We ran HISS on orthorhombic InCdBr3(001) surface [#62] (15.1 Å slab) and found that its E_vac − E_VBM is 6.18 eV.